Simulation summary

| Formula | Case | Theory | Remark | Result |
|---|---|---|---|---|
| the aqueous cleavage of the Si-N bond of Si(NHSiH3)(NH2)2-NH2 (a cluster model of silicon nitride) by water (helped by H3PO4) | 3 further explicit waters, etchant at 1 mol/L, an alternative to the lowest path found, associative path | PBE0-D3(BJ)/SMD//B3LYP-D4 | this method missed its lab check; ωB97M-V's Si-N barriers are far below those from measured etch rates | Δ‡G at 25 °C (greatest increase from the reactants or any preceding local minimum) 33.1 kJ mol⁻¹ |
| second transition state in the aqueous cleavage of the Si-O bond of Si(OSiH3)3-OH (a cluster model of SiO2) by HF with H3PO4 | 3 further explicit waters, etchant at 1 mol/L, its parts already together, associative path; at this point: H transfer | B3LYP-D4/C-PCM | - | interatomic distance r(Si-O) for the bond to the departing group 1.695 Å; magnitude of the imaginary frequency ν‡ 515 1/cm |
| 6-layer stack of H-MoTe2 in AbA BcB CaC AbA BcB CaC stacking | stacking listed bottom to top, anions in uppercase | r²SCAN+rVV10 | not checked against measurements | areal binding energy per interlayer interface 21.70 meV/Å^2; Δφ (electrostatic potential in vacuum, above minus below) -264.5 mV; out-of-plane dipole moment per unit area P_2D (positive upward) -2.342 pC/m |
| Si-substituted HfO2 with the tetragonal P42/nmc structure and an Si cation fraction of 6.25% | on a (001) polar-phase template at -2% epitaxial strain, in its own energetically favored orientation, one Hf30Si2O64 quasirandom configuration | r²SCAN+rVV10 | the tetragonal cell is distorted, and is tetragonal only on average | ECN of Si 4.0; mean Si bond length 1.663 Å; ECN of Hf 6.4; mean Hf bond length 2.115 Å; ECN of O 3.0; mean O bond length 2.060 Å |